Calculated properties

Q: What does r2SCAN+U give for Cs1 Mo2 O13 P3 (P2/c, #13)?
A: The avg. Bader charge (Cs) is 0.94 e, the avg. Bader charge (Mo) is 2.72 e, the avg. Bader charge (P) is 3.90 e and the avg. Bader charge (O) is -1.39 e.